1. CoMn2O6 (space group Cmce, no. 64): r²SCAN+U+rVV10 shifted to the HSE06 gap direct optical absorption onset E_onset at 1 μm⁻¹ 2.96 eV, computed absorption onset relative to the band gap 0.35 eV, direct optical absorption onset E_onset at 10 μm⁻¹ 3.15 eV, α at 589 nm (direct transitions only) 0.00 per μm, η_max of an ideal 0.5 μm thick solar cell (direct transitions only) 4.8 %
2. K3PbMg2Cl9 (space group P-3m1, no. 164): r²SCAN shifted to the HSE06 gap + spin-orbit coupling direct optical absorption onset E_onset at 1 μm⁻¹ 4.60 eV, computed absorption onset relative to the band gap 0.33 eV, direct optical absorption onset E_onset at 10 μm⁻¹ 4.61 eV, α at 589 nm (direct transitions only) 0.00 per μm, η_max of an ideal 0.5 μm thick solar cell (direct transitions only) 0.0 %
3. C6H8Cu2I2N2 (space group P-1, no. 2): r²SCAN+rVV10 shifted to the HSE06 gap direct optical absorption onset E_onset at 1 μm⁻¹ 3.03 eV, computed absorption onset relative to the band gap 0.07 eV, direct optical absorption onset E_onset at 10 μm⁻¹ 4.06 eV, α at 589 nm (direct transitions only) 0.00 per μm, η_max of an ideal 0.5 μm thick solar cell (direct transitions only) 3.6 %
4. Ba2NdSbO6 (space group R-3): r²SCAN shifted to the HSE06 gap (remark: 4f levels left out) direct optical absorption onset E_onset at 1 μm⁻¹ 6.27 eV, computed absorption onset relative to the band gap 0.54 eV, direct optical absorption onset E_onset at 10 μm⁻¹ 6.56 eV, α at 589 nm (direct transitions only) 0.00 per μm, η_max of an ideal 0.5 μm thick solar cell (direct transitions only) 0.0 %
5. CaAc2CoO6 (space group P2_1/c, no. 14): r²SCAN+U shifted to the HSE06 gap direct optical absorption onset E_onset at 1 μm⁻¹ 3.24 eV, computed absorption onset relative to the band gap 0.10 eV, direct optical absorption onset E_onset at 10 μm⁻¹ 3.64 eV, α at 589 nm (direct transitions only) 0.00 per μm, η_max of an ideal 0.5 μm thick solar cell (direct transitions only) 2.6 %
6. Na2HBO2 (space group Cmcm, no. 63): r²SCAN shifted to the HSE06 gap direct optical absorption onset E_onset at 1 μm⁻¹ 6.25 eV, computed absorption onset relative to the band gap 0.07 eV, direct optical absorption onset E_onset at 10 μm⁻¹ 6.43 eV, α at 589 nm (direct transitions only) 0.00 per μm, η_max of an ideal 0.5 μm thick solar cell (direct transitions only) 0.0 %
7. tetraphosphorus heptoxide (P4O7) (space group P2_1/c, no. 14): r²SCAN+rVV10 shifted to the HSE06 gap direct optical absorption onset E_onset at 1 μm⁻¹ 5.31 eV, computed absorption onset relative to the band gap 0.16 eV, direct optical absorption onset E_onset at 10 μm⁻¹ 5.50 eV, α at 589 nm (direct transitions only) 0.00 per μm, η_max of an ideal 0.5 μm thick solar cell (direct transitions only) 0.0 %
8. CsRbSiSe2S (space group C2/m, no. 12): r²SCAN+rVV10 shifted to the HSE06 gap direct optical absorption onset E_onset at 1 μm⁻¹ 3.90 eV, computed absorption onset relative to the band gap 0.39 eV, direct optical absorption onset E_onset at 10 μm⁻¹ 4.32 eV, α at 589 nm (direct transitions only) 0.00 per μm, η_max of an ideal 0.5 μm thick solar cell (direct transitions only) 0.2 %